r2SCAN+U predicts that the (010) surface of La2MgMnO6 in P21/c has an E_surf of 1.46 J m⁻².
r2SCAN gives an AuCu3-type GdSn3(331) slab an E_surf of 0.57 J m⁻².
r2SCAN gives an orthorhombic ordered Hf1.5Ti0.5O3(201) slab in No. 35 an E_surf of 1.52 J m⁻².
r2SCAN+U+rVV10 predicts that the (10-11) surface of black dioptase (CuSiO3) in R-3 has an E_surf of 0.76 J m⁻².
r2SCAN gives a rhombohedral TeO3(0001) slab in No. 167 an E_surf of 1.58 J m⁻².
r2SCAN gives a cubic TaFeRuAl(311) slab in No. 216 (spin-restricted) (remark: may be polar) an E_surf of 3.50 J m⁻².
r2SCAN gives an orthorhombic Fe3Al2Si4(011) slab in No. 63 (spin-restricted) an E_surf of 2.02 J m⁻².
r2SCAN+rVV10 predicts that a tetragonal LiGaSe2(001) slab in No. 92 has an E_surf of 0.50 J m⁻².